Relaxed structures from a DFT study of these cases:
- F on N's site with added H near the interface of Si3N4 on the polar faces of GaN
- F on N's site near the interface of Si3N4 on the polar faces of GaN

They can include metastable forms and reference structures, such as a clean host or a free molecule. Learned potentials proposed many of the starting structures, and made any amorphous part.

A periodic cell (FGa75H22N145Si50, charge +3), relaxed in HSE06:
293
Lattice="11.4786 0 0 -0.4415 11.4701 0 -0.2932 -0.2245 23.9293" pbc="T T T"
H 7.246 10.281 0.035
N 10.161 1.231 0.447
N 0.029 6.631 0.544
N 9.184 4.405 0.69
N 6.995 1.967 0.829
N 3.84 2.715 0.84
N 0.762 3.567 0.837
N 6.132 4.982 0.767
N 2.169 8.859 0.839
N 10.539 9.635 0.798
N 4.304 11.091 0.782
N 1.687 0.434 0.87
N 3.057 5.778 0.897
N 8.307 7.357 0.944
N 5.27 8.081 0.912
N 7.418 10.399 1.022
Ga 8.742 2.5 1.244
Ga 9.232 10.973 1.312
Ga 6.53 0.269 1.443
Ga 0.403 1.683 1.354
Ga 5.69 3.175 1.404
Ga 10.953 4.876 1.411
Ga 4.756 6.264 1.411
Ga 1.781 7.033 1.359
Ga 10.136 7.84 1.352
Ga 0.843 10.182 1.387
Ga 3.379 0.903 1.451
Ga 2.582 4.082 1.461
Ga 7.846 5.561 1.459
Ga 3.918 9.34 1.492
Ga 7.003 8.613 1.575
N 0.357 1.745 3.341
N 8.802 2.506 3.276
N 10.971 4.834 3.341
N 10.107 7.847 3.331
N 9.223 10.94 3.304
N 6.536 0.196 3.407
N 3.48 0.949 3.409
N 5.655 3.263 3.374
N 2.572 4.001 3.412
N 7.879 5.551 3.395
N 4.819 6.319 3.394
N 1.694 7.093 3.358
N 3.912 9.366 3.418
N 0.817 10.124 3.37
N 7.008 8.612 3.49
Ga 7.016 1.998 3.936
Ga 1.686 0.455 3.966
Ga 10.096 1.239 3.979
Ga 3.902 2.734 4.015
Ga 0.806 3.51 3.985
Ga 9.219 4.264 3.966
Ga 6.101 5.028 4.007
Ga 3.026 5.806 3.96
Ga -0.044 6.6 4.003
Ga 8.356 7.334 4.016
Ga 5.225 8.085 4.047
Ga 2.124 8.864 4.012
Ga 10.535 9.653 3.961
Ga 7.461 10.436 3.993
Ga 4.347 11.159 4.046
N 7.013 1.989 5.93
N 9.226 4.27 5.94
N 3.027 5.806 5.946
N 10.536 9.654 5.942
N 1.693 0.461 5.958
N 10.1 1.224 5.959
N 3.904 2.743 5.979
N 0.815 3.512 5.956
N 6.114 5.03 5.968
N -0.055 6.581 5.971
N 8.347 7.344 6.008
N 5.223 8.098 5.999
N 2.133 8.877 5.975
N 7.459 10.423 5.965
N 4.348 11.161 6.004
Ga 7.882 5.522 6.516
Ga 6.985 8.649 6.528
Ga 6.56 0.216 6.579
Ga 3.449 0.967 6.601
Ga 0.388 1.733 6.603
Ga 8.768 2.484 6.563
Ga 5.672 3.235 6.567
Ga 2.583 4.025 6.579
Ga 10.992 4.786 6.571
Ga 4.782 6.3 6.576
Ga 1.728 7.087 6.576
Ga 10.139 7.888 6.556
Ga 3.892 9.378 6.597
Ga 0.82 10.161 6.598
Ga 9.223 10.918 6.59
N 8.766 2.496 8.539
N 5.671 3.233 8.538
N 11.004 4.794 8.547
N 7.884 5.55 8.518
N 4.794 6.292 8.547
N 1.727 7.091 8.538
N 6.994 8.636 8.538
N 6.556 0.194 8.563
N 3.454 0.966 8.573
N 0.397 1.73 8.596
N 2.587 4.024 8.556
N 10.119 7.908 8.578
N 3.897 9.358 8.555
N 0.821 10.151 8.591
N 9.22 10.912 8.572
Ga 8.337 7.354 8.792
Ga 9.233 4.282 9.086
Ga 6.108 5.006 9.112
Ga -0.032 6.594 9.111
Ga 5.222 8.081 9.117
Ga 10.101 1.231 9.176
Ga 6.998 1.98 9.163
Ga 3.898 2.748 9.193
Ga 0.851 3.51 9.219
Ga 3.02 5.798 9.184
Ga 2.136 8.865 9.202
Ga 7.456 10.416 9.164
Ga 4.324 11.146 9.156
Ga 1.718 0.448 9.263
Ga 10.556 9.706 9.257
N 9.232 4.345 11.041
N 10.078 1.244 11.129
N 7.006 1.971 11.148
N 6.137 4.976 11.093
N -0.038 6.633 11.052
F 8.309 7.316 11.056
N 5.247 8.038 11.077
N 4.293 11.09 11.106
N 3.898 2.76 11.162
N 0.843 3.535 11.233
N 3.033 5.801 11.151
N 2.139 8.833 11.177
N 7.459 10.398 11.159
N 1.736 0.443 11.26
N 10.568 9.785 11.321
Ga 10.999 4.861 11.646
Ga 6.473 0.187 11.714
Ga 8.789 2.536 11.685
Ga 7.845 5.426 11.669
Ga 4.807 6.242 11.721
Ga 3.906 9.294 11.738
Ga 0.37 1.72 11.846
Ga 5.651 3.182 11.777
Ga 1.727 7.046 11.82
Ga 10.402 7.998 11.814
Ga 6.821 8.763 11.79
Ga 3.506 0.97 11.851
Ga 2.616 4.047 11.927
Ga 9.14 11.032 11.906
Ga 0.992 10.155 12.03
H 3.796 1.113 13.442
H 0.202 1.521 13.384
N 6.114 -0.029 13.541
N 8.922 2.951 13.541
N 10.77 5.202 13.577
N 8.073 5.771 13.619
N 5.145 6.031 13.616
N 9.99 7.772 13.604
N 6.979 8.229 13.567
N 1.381 7.135 13.732
N 4.051 8.637 13.732
N 2.945 4.309 13.8
N 9.033 -0.009 13.942
N 5.564 3.101 13.858
H 7.103 5.585 13.92
H -0.052 4.517 14.023
N 1.569 9.815 13.96
H 6.538 3.3 14.104
Si 9.208 4.523 14.104
H 4.265 9.566 14.129
Si 8.424 7.522 14.181
Si 5.464 7.586 14.225
Si -0.203 6.806 14.304
Si 4.543 4.602 14.382
H 0.451 2.65 14.471
Si 2.369 8.336 14.503
H 9.335 10.986 14.511
Si 5.564 1.294 14.574
Si 6.959 11.187 14.636
Si 8.831 1.71 14.723
N 0.535 3.428 15.128
N 7.245 1.375 15.26
Si 2.167 3.919 15.278
Si 0.895 10.602 15.261
N 1.509 0.81 15.497
N 10.669 10.638 15.672
N 3.361 2.741 15.827
N 9.197 4.329 15.756
N 4.641 0.448 15.891
N 10.104 1.839 15.891
N 5.697 7.644 15.91
N 8.469 7.878 15.856
N 6.581 10.167 15.919
N -0.405 6.777 16.018
N 4.706 4.82 16.093
Si 10.619 3.451 16.193
N 2.803 8.035 16.166
Si -0.107 0.794 16.29
Si 3.008 1.181 16.278
H 9.062 5.112 16.386
N 1.944 5.26 16.399
Si 7.026 8.599 16.471
Si 9.808 7.585 16.929
Si 4.37 7.921 16.918
N 1.287 10.02 16.885
Si 5.263 10.866 16.934
Si 4.521 3.326 16.992
H 6.412 2.047 17.078
Si 3.439 5.387 17.217
Si 0.493 5.741 17.179
Si -0.364 10.195 17.306
N 4.239 9.57 17.515
N 11.068 4.211 17.617
Si 2.504 9.164 17.614
N 5.668 2.335 17.714
H 6.812 6.043 17.847
N 2.576 1.36 17.915
N 10.298 8.914 17.94
N -0.15 0.313 17.997
N 9.393 6.421 18.087
N 4.063 6.692 18.102
N 6.829 0.114 18.172
N 3.483 3.992 18.195
N 7.082 8.765 18.163
H 2.062 0.607 18.346
N 0.596 6.752 18.584
H 8.684 2.154 18.83
Si 7.923 5.985 18.813
Si 2.674 2.718 18.95
Si 7.36 10.366 18.892
N 9.657 2.207 19.107
Si 10.059 3.884 19.07
Si 5.875 1.273 19.166
N 8.359 4.423 19.349
N 2.103 8.845 19.331
Si 10.364 0.683 19.429
Si 10.565 6.509 19.388
N 8.974 10.674 19.492
Si 6.499 8.12 19.738
Si 10.1 9.298 19.652
Si 4.278 6.27 19.838
Si 1.6 7.264 19.945
N 4.972 -0.087 19.953
N 1.313 3.027 19.977
N 3.85 2.266 20.091
N 10.94 4.975 20.076
N 5.424 4.894 20.173
N 2.562 5.858 20.263
N 7.495 6.853 20.256
N 9.884 7.771 20.315
N 4.89 7.92 20.27
N 6.639 9.749 20.324
N 6.408 2.473 20.362
Si 7.111 4.041 20.449
N 2.137 0.319 20.496
Si 1.134 4.654 20.623
N -0.03 9.89 20.584
Si 1.715 10.063 20.581
Si 3.772 0.715 20.805
Si 4.901 3.353 20.76
Si 4.777 9.733 20.811
N 10.99 0.929 21.139
Si 1.13 1.595 21.061
H -0.387 10.701 21.105
N 0.688 7.358 21.541
Si 8.689 7.367 21.482
H 0.146 8.219 21.496
N 3.134 9.886 21.67
Si 7.259 10.09 21.926
N 8.368 0.276 22.152
N 7.361 4.3 22.18
N 0.775 4.827 22.327
N 8.196 8.738 22.328
N 4.514 3.625 22.412
N 9.545 6.022 22.363
N 5.526 10.14 22.405
H 7.562 0.827 22.464
N 4.071 0.934 22.475
Si 9.804 1.253 22.509
N 1.674 2.296 22.543
N 10.12 3.028 22.526
H 5.479 6.113 22.565
Si -0.17 6.23 22.646
Si 8.968 4.392 22.842
Si 5.782 4.718 22.942
Si 3.425 2.4 23.049
Si 0.377 3.349 23.044
Si 4.05 10.825 22.961
H 1.933 8.638 23.748
H 10.177 9.39 23.708
H 5.025 7.914 23.824
H 7.96 7.293 23.864

A periodic cell (FGa75H22N145Si50, charge +2, net moment 1 μB), relaxed in HSE06:
293
Lattice="11.4786 0 0 -0.4415 11.4701 0 -0.2932 -0.2245 23.9293" pbc="T T T"
H 7.238 10.29 0.03
N 10.161 1.229 0.444
N 0.03 6.629 0.544
N 9.185 4.404 0.687
N 6.994 1.965 0.819
N 3.839 2.713 0.838
N 0.762 3.564 0.836
N 6.131 4.981 0.763
N 2.165 8.857 0.838
N 10.537 9.633 0.795
N 4.304 11.088 0.778
N 1.685 0.432 0.865
N 3.054 5.776 0.889
N 8.305 7.356 0.937
N 5.267 8.079 0.905
N 7.416 10.399 1.016
Ga 8.74 2.498 1.245
Ga 9.23 10.971 1.313
Ga 6.529 0.27 1.445
Ga 0.402 1.681 1.358
Ga 5.69 3.172 1.404
Ga 10.954 4.874 1.412
Ga 4.752 6.262 1.411
Ga 1.781 7.031 1.365
Ga 10.134 7.839 1.353
Ga 0.84 10.181 1.39
Ga 3.376 0.901 1.451
Ga 2.582 4.081 1.463
Ga 7.845 5.56 1.457
Ga 3.915 9.338 1.491
Ga 6.999 8.613 1.57
N 0.352 1.744 3.341
N 8.796 2.504 3.27
N 10.967 4.834 3.338
N 10.102 7.846 3.325
N 9.218 10.939 3.3
N 6.53 0.196 3.404
N 3.474 0.948 3.406
N 5.65 3.261 3.369
N 2.567 4.002 3.411
N 7.873 5.55 3.387
N 4.812 6.318 3.387
N 1.688 7.092 3.358
N 3.905 9.366 3.415
N 0.811 10.123 3.369
N 7.001 8.612 3.48
Ga 7.01 1.998 3.942
Ga 1.68 0.453 3.974
Ga 10.09 1.238 3.984
Ga 3.897 2.734 4.019
Ga 0.801 3.511 3.991
Ga 9.214 4.264 3.966
Ga 6.094 5.028 4.006
Ga 3.021 5.807 3.97
Ga -0.052 6.6 4.009
Ga 8.349 7.333 4.016
Ga 5.219 8.084 4.048
Ga 2.118 8.864 4.018
Ga 10.528 9.65 3.968
Ga 7.455 10.434 3.995
Ga 4.341 11.159 4.049
N 7.004 1.991 5.927
N 9.219 4.269 5.928
N 3.017 5.809 5.949
N 10.526 9.651 5.942
N 1.683 0.46 5.959
N 10.092 1.224 5.958
N 3.895 2.744 5.977
N 0.804 3.515 5.956
N 6.101 5.03 5.957
N -0.067 6.583 5.97
N 8.337 7.344 5.988
N 5.213 8.097 5.991
N 2.123 8.878 5.976
N 7.452 10.425 5.959
N 4.34 11.161 6
Ga 7.872 5.522 6.516
Ga 6.978 8.646 6.532
Ga 6.553 0.217 6.583
Ga 3.441 0.967 6.607
Ga 0.379 1.735 6.609
Ga 8.759 2.488 6.569
Ga 5.663 3.239 6.574
Ga 2.573 4.026 6.586
Ga 10.979 4.789 6.582
Ga 4.776 6.301 6.588
Ga 1.713 7.088 6.586
Ga 10.119 7.884 6.571
Ga 3.885 9.377 6.603
Ga 0.808 10.159 6.61
Ga 9.215 10.916 6.598
N 8.754 2.5 8.535
N 5.658 3.233 8.537
N 7.865 5.539 8.478
N 1.709 7.096 8.542
N 6.978 8.643 8.511
N 6.545 0.198 8.559
N 3.443 0.967 8.571
N 0.388 1.735 8.594
N 2.573 4.026 8.555
N 10.986 4.801 8.552
N 4.785 6.294 8.552
N 10.096 7.908 8.578
N 3.886 9.362 8.553
N 0.808 10.153 8.597
N 9.213 10.914 8.575
Ga 8.306 7.342 8.844
Ga 9.205 4.294 9.103
Ga 6.104 5.006 9.138
Ga -0.052 6.602 9.139
Ga 5.215 8.087 9.132
Ga 10.088 1.238 9.177
Ga 6.987 1.983 9.171
Ga 3.886 2.75 9.199
Ga 0.834 3.518 9.228
Ga 3.006 5.803 9.19
Ga 2.128 8.868 9.213
Ga 7.443 10.413 9.163
Ga 4.315 11.149 9.164
Ga 1.707 0.453 9.27
Ga 10.545 9.705 9.283
F 7.785 7.129 10.809
N 9.193 4.357 11.045
N 10.066 1.26 11.123
N 6.087 4.941 11.108
N 3.003 5.81 11.145
N -0.053 6.658 11.077
N 5.221 8.062 11.085
N 7.446 10.402 11.15
N 4.284 11.101 11.11
N 6.994 1.97 11.152
N 3.872 2.758 11.161
N 0.819 3.547 11.235
N 2.139 8.845 11.183
N 1.732 0.457 11.26
N 10.604 9.822 11.361
Ga 10.965 4.884 11.639
Ga 6.471 0.181 11.714
Ga 8.779 2.554 11.687
Ga 4.782 6.252 11.712
Ga 10.169 7.988 11.71
Ga 3.908 9.303 11.747
Ga 0.357 1.728 11.843
Ga 5.625 3.177 11.778
Ga 7.778 5.402 11.777
Ga 1.698 7.066 11.819
Ga 6.871 8.715 11.764
Ga 3.495 0.976 11.854
Ga 2.598 4.059 11.924
Ga 9.138 11.037 11.872
Ga 0.979 10.156 12.016
H 3.792 1.12 13.445
H 0.2 1.523 13.384
N 6.118 -0.006 13.548
N 8.952 2.978 13.537
N 10.835 5.219 13.589
N 8.198 5.818 13.576
N 5.054 6.075 13.601
N 6.994 8.249 13.574
N 10.078 7.87 13.719
N 4.079 8.675 13.747
N 2.95 4.285 13.799
N 1.449 7.127 13.754
N 9.031 0.017 13.931
N 5.569 3.116 13.861
H 0.02 4.534 14.008
N 1.577 9.803 13.967
H 6.54 3.35 14.086
Si 9.214 4.575 14.089
H 10.277 8.799 14.101
H 4.303 9.606 14.132
Si 8.381 7.416 14.175
Si 5.486 7.585 14.21
Si -0.102 6.76 14.337
Si 4.553 4.628 14.364
H 0.464 2.648 14.464
Si 2.42 8.347 14.504
H 9.335 11.027 14.496
Si 5.579 1.321 14.576
Si 6.966 11.204 14.634
Si 8.836 1.74 14.711
N 0.558 3.409 15.14
N 7.256 1.393 15.268
Si 2.187 3.904 15.277
Si 0.931 10.598 15.268
N 1.524 0.804 15.506
N 9.227 4.332 15.744
N 10.694 10.613 15.659
N 3.378 2.733 15.838
N 8.489 7.868 15.849
N 4.658 0.45 15.899
N 10.113 1.832 15.888
N 5.716 7.646 15.906
N 6.604 10.176 15.92
N -0.37 6.763 16.04
N 4.709 4.823 16.087
Si 10.633 3.448 16.182
N 2.825 8.034 16.177
Si -0.1 0.785 16.276
Si 3.025 1.176 16.286
H 9.061 5.096 16.385
N 1.956 5.248 16.405
Si 7.046 8.599 16.456
Si 9.818 7.567 16.927
Si 4.396 7.92 16.916
N 1.308 10.019 16.897
Si 5.282 10.866 16.93
Si 4.539 3.331 16.988
H 6.423 2.046 17.073
Si 3.455 5.387 17.21
Si 0.511 5.72 17.196
Si -0.346 10.183 17.303
N 4.263 9.569 17.524
N 11.08 4.195 17.622
Si 2.529 9.157 17.616
N 5.687 2.34 17.717
H 6.824 6.038 17.843
N 2.586 1.356 17.922
N 10.314 8.902 17.936
N -0.148 0.3 17.985
N 9.407 6.411 18.094
N 4.08 6.689 18.104
N 6.847 0.115 18.174
N 3.502 3.995 18.198
N 7.097 8.764 18.156
H 2.065 0.607 18.351
N 0.61 6.737 18.6
H 8.717 2.137 18.744
Si 7.933 5.977 18.81
Si 2.686 2.721 18.946
Si 7.373 10.361 18.887
N 9.662 2.196 19.109
Si 10.068 3.874 19.068
Si 5.893 1.272 19.162
N 8.367 4.415 19.349
N 2.118 8.838 19.335
Si 10.373 0.674 19.422
Si 10.575 6.499 19.393
N 8.987 10.664 19.491
Si 10.113 9.289 19.646
Si 6.511 8.118 19.729
Si 4.29 6.266 19.834
N 4.983 -0.086 19.951
N 1.323 3.025 19.975
Si 1.614 7.258 19.952
N 3.852 2.269 20.096
N 10.944 4.963 20.081
N 5.436 4.891 20.175
N 2.576 5.854 20.272
N 7.505 6.85 20.251
N 9.897 7.765 20.317
N 4.903 7.917 20.27
N 6.648 9.746 20.319
N 6.414 2.469 20.367
Si 7.12 4.035 20.448
N 2.146 0.314 20.497
Si 1.142 4.649 20.625
N -0.019 9.885 20.579
Si 1.727 10.059 20.579
Si 3.781 0.716 20.801
Si 4.909 3.351 20.761
Si 4.788 9.731 20.806
N 10.999 0.927 21.134
Si 1.139 1.593 21.057
H -0.377 10.696 21.098
N 0.699 7.354 21.549
Si 8.697 7.364 21.478
H 0.155 8.215 21.5
N 3.145 9.882 21.668
Si 7.267 10.086 21.922
N 8.376 0.272 22.147
N 7.366 4.298 22.18
N 0.78 4.824 22.328
N 8.204 8.735 22.324
N 4.519 3.624 22.412
N 9.551 6.018 22.361
N 5.535 10.14 22.402
H 7.57 0.821 22.462
N 4.077 0.932 22.473
Si 9.811 1.25 22.506
N 1.679 2.294 22.54
N 10.125 3.025 22.523
H 5.483 6.11 22.562
Si -0.164 6.227 22.65
Si 8.973 4.389 22.841
Si 5.786 4.715 22.941
Si 3.429 2.398 23.047
Si 0.381 3.344 23.044
Si 4.058 10.823 22.958
H 1.928 8.634 23.748
H 10.175 9.39 23.705
H 5.019 7.912 23.817
H 7.96 7.293 23.858

A periodic cell (FGa75H22N145Si50, charge +1), relaxed in HSE06:
293
Lattice="11.4786 0 0 -0.4415 11.4701 0 -0.2932 -0.2245 23.9293" pbc="T T T"
H 7.239 10.291 0.026
N 10.16 1.231 0.443
N 0.028 6.631 0.542
N 9.183 4.405 0.685
N 6.991 1.965 0.813
N 3.836 2.715 0.835
N 0.761 3.565 0.833
N 6.129 4.983 0.761
N 2.162 8.858 0.838
N 10.535 9.635 0.793
N 4.301 11.089 0.775
N 1.682 0.433 0.863
N 3.05 5.778 0.885
N 8.303 7.358 0.933
N 5.263 8.081 0.901
N 7.414 10.4 1.012
Ga 8.738 2.497 1.241
Ga 9.228 10.972 1.312
Ga 6.526 0.27 1.442
Ga 3.373 0.902 1.448
Ga 0.4 1.683 1.357
Ga 5.687 3.172 1.399
Ga 10.952 4.876 1.409
Ga 4.748 6.263 1.407
Ga 1.777 7.032 1.366
Ga 10.132 7.839 1.351
Ga 0.837 10.183 1.391
Ga 2.579 4.083 1.462
Ga 7.843 5.561 1.454
Ga 3.912 9.34 1.49
Ga 6.996 8.614 1.565
N 0.35 1.745 3.339
N 8.794 2.501 3.263
N 10.966 4.835 3.333
N 10.099 7.846 3.321
N 9.216 10.938 3.298
N 6.527 0.195 3.399
N 3.47 0.947 3.403
N 5.646 3.258 3.362
N 2.564 4.003 3.408
N 7.87 5.549 3.382
N 4.806 6.32 3.381
N 1.685 7.092 3.357
N 3.902 9.366 3.412
N 0.808 10.123 3.369
N 6.998 8.612 3.475
Ga 7.007 1.997 3.941
Ga 1.677 0.453 3.977
Ga 10.088 1.237 3.985
Ga 3.893 2.733 4.019
Ga 0.798 3.512 3.993
Ga 9.213 4.261 3.96
Ga 6.087 5.026 3.999
Ga 3.017 5.808 3.975
Ga -0.056 6.601 4.013
Ga 8.346 7.334 4.015
Ga 5.217 8.083 4.048
Ga 2.116 8.863 4.021
Ga 10.525 9.649 3.972
Ga 7.452 10.434 3.997
Ga 4.338 11.158 4.05
N 7 1.989 5.921
N 9.22 4.261 5.913
N 6.088 5.025 5.943
N 10.523 9.648 5.942
N 1.679 0.459 5.958
N 10.09 1.22 5.955
N 3.888 2.742 5.973
N 0.8 3.516 5.955
N 3.013 5.81 5.95
N -0.074 6.585 5.971
N 8.332 7.339 5.981
N 5.211 8.096 5.989
N 2.122 8.877 5.976
N 7.451 10.423 5.955
N 4.337 11.159 5.997
Ga 7.865 5.508 6.496
Ga 6.977 8.646 6.538
Ga 6.55 0.215 6.587
Ga 3.438 0.965 6.61
Ga 0.376 1.736 6.615
Ga 8.756 2.485 6.57
Ga 5.658 3.235 6.575
Ga 2.569 4.027 6.591
Ga 10.972 4.79 6.587
Ga 4.774 6.3 6.594
Ga 1.706 7.088 6.596
Ga 10.109 7.884 6.585
Ga 3.884 9.374 6.61
Ga 0.806 10.157 6.617
Ga 9.213 10.914 6.606
N 7.854 5.505 8.431
N 8.749 2.491 8.53
N 5.648 3.224 8.531
N 1.697 7.097 8.547
N 6.982 8.642 8.509
N 6.543 0.194 8.554
N 3.44 0.964 8.568
N 0.385 1.739 8.593
N 2.567 4.029 8.555
N 10.976 4.806 8.552
N 4.784 6.294 8.555
N 10.074 7.909 8.586
N 3.889 9.357 8.556
N 0.809 10.151 8.594
N 9.215 10.912 8.575
Ga 8.288 7.31 8.833
Ga 9.195 4.288 9.107
Ga 6.101 4.995 9.144
Ga 5.225 8.086 9.149
Ga 10.086 1.237 9.183
Ga 6.981 1.979 9.177
Ga 3.877 2.748 9.203
Ga 0.825 3.527 9.236
Ga 3 5.807 9.197
Ga -0.07 6.612 9.153
Ga 2.13 8.869 9.224
Ga 7.445 10.415 9.177
Ga 4.314 11.146 9.172
Ga 1.705 0.453 9.276
Ga 10.548 9.705 9.306
F 7.67 6.889 10.652
N 9.177 4.345 11.042
N 10.07 1.267 11.123
N 6.043 4.902 11.11
N 2.989 5.824 11.148
N -0.103 6.693 11.08
N 5.266 8.066 11.094
N 4.282 11.102 11.113
N 6.984 1.974 11.152
N 3.85 2.754 11.16
N 0.806 3.571 11.233
N 2.154 8.852 11.185
N 7.438 10.446 11.151
N 1.735 0.475 11.254
N 10.651 9.868 11.345
H 8.709 8.309 11.484
Ga 6.468 0.184 11.719
Ga 8.775 2.549 11.694
Ga 10.939 4.906 11.658
Ga 4.782 6.257 11.712
Ga 0.357 1.743 11.84
Ga 5.6 3.158 11.785
Ga 7.736 5.348 11.802
Ga 1.674 7.076 11.827
Ga 6.962 8.707 11.768
Ga 3.934 9.294 11.756
Ga 3.49 0.975 11.861
Ga 2.587 4.07 11.926
Ga 10.249 8.071 11.859
Ga 9.151 11.039 11.879
Ga 0.998 10.176 12.026
H 3.766 1.112 13.444
H 0.205 1.537 13.38
N 8.948 2.966 13.543
N 6.121 0.002 13.553
N 10.829 5.203 13.595
N 8.146 5.791 13.583
N 5.047 6.075 13.6
N 7.001 8.246 13.586
N 10.051 7.832 13.704
N 4.079 8.669 13.746
N 2.95 4.281 13.802
N 1.421 7.14 13.75
N 9.04 0.009 13.936
N 5.569 3.109 13.87
H 0.016 4.529 14.004
N 1.6 9.83 13.966
H 6.542 3.352 14.079
Si 9.201 4.577 14.084
H 4.296 9.598 14.136
Si 8.438 7.429 14.153
Si 5.502 7.585 14.204
Si -0.177 6.825 14.31
Si 4.554 4.631 14.365
H 0.468 2.649 14.477
Si 2.405 8.347 14.493
H 9.34 10.991 14.49
Si 5.603 1.323 14.591
Si 6.975 11.191 14.631
Si 8.847 1.729 14.716
N 0.564 3.4 15.162
N 7.268 1.381 15.281
Si 2.186 3.909 15.281
Si 0.911 10.6 15.261
N 1.53 0.807 15.509
N 9.22 4.334 15.744
N 10.686 10.646 15.675
N 3.38 2.738 15.844
N 4.666 0.458 15.905
N 10.113 1.841 15.903
N 5.705 7.643 15.906
N 8.474 7.837 15.86
N 6.604 10.169 15.922
N -0.373 6.767 16.039
N 4.711 4.826 16.09
Si 10.628 3.46 16.182
N 2.818 8.04 16.174
Si -0.09 0.803 16.285
Si 3.029 1.178 16.284
H 9.058 5.112 16.369
N 1.958 5.25 16.411
Si 7.048 8.582 16.446
Si 9.816 7.572 16.91
Si 4.388 7.925 16.908
N 1.298 10.023 16.895
Si 5.284 10.861 16.924
Si 4.542 3.335 16.988
H 6.424 2.047 17.072
Si 3.455 5.39 17.211
Si 0.506 5.736 17.18
Si -0.356 10.194 17.299
N 4.257 9.573 17.524
N 11.076 4.205 17.624
Si 2.521 9.162 17.605
N 5.693 2.346 17.719
H 6.821 6.045 17.846
N 2.594 1.357 17.924
N 10.31 8.909 17.936
N -0.139 0.312 18
N 9.408 6.423 18.098
N 4.076 6.694 18.104
N 6.85 0.115 18.174
N 3.508 3.998 18.204
N 7.091 8.765 18.154
H 2.054 0.614 18.34
N 0.611 6.741 18.6
H 8.727 2.143 18.72
Si 7.936 5.987 18.806
Si 2.685 2.725 18.944
Si 7.374 10.359 18.881
N 9.657 2.204 19.12
Si 10.068 3.884 19.063
Si 5.902 1.273 19.157
N 8.364 4.422 19.346
N 2.119 8.842 19.333
Si 10.372 0.68 19.422
Si 10.575 6.507 19.388
N 8.985 10.669 19.494
Si 10.114 9.293 19.639
Si 6.509 8.121 19.722
Si 4.286 6.273 19.829
Si 1.612 7.263 19.946
N 4.985 -0.076 19.953
N 1.316 3.029 19.972
N 3.836 2.28 20.111
N 10.94 4.972 20.083
N 5.435 4.897 20.179
N 2.574 5.859 20.274
N 7.504 6.856 20.252
N 9.9 7.772 20.321
N 4.902 7.922 20.27
N 6.647 9.75 20.317
N 6.409 2.474 20.365
Si 7.117 4.041 20.442
N 2.146 0.318 20.5
Si 1.137 4.655 20.619
N -0.018 9.887 20.581
Si 1.726 10.062 20.573
Si 3.78 0.723 20.8
Si 4.905 3.357 20.759
Si 4.789 9.735 20.802
N 10.998 0.931 21.137
Si 1.138 1.597 21.053
H -0.376 10.698 21.1
Si 8.696 7.37 21.474
H 0.156 8.219 21.5
N 0.7 7.359 21.551
N 3.146 9.886 21.666
Si 7.267 10.089 21.917
N 8.375 0.275 22.148
N 7.366 4.3 22.177
N 0.779 4.827 22.326
N 8.202 8.738 22.326
N 4.519 3.628 22.413
N 9.548 6.023 22.362
N 5.535 10.145 22.401
H 7.57 0.824 22.466
N 4.077 0.934 22.474
Si 9.811 1.254 22.502
N 1.678 2.298 22.538
N 10.123 3.029 22.524
H 5.489 6.116 22.563
Si -0.165 6.231 22.644
Si 8.972 4.393 22.838
Si 5.787 4.719 22.937
Si 3.428 2.401 23.043
Si 0.381 3.348 23.041
Si 4.056 10.825 22.954
H 1.923 8.634 23.747
H 10.173 9.391 23.703
H 5.014 7.914 23.813
H 7.959 7.296 23.854
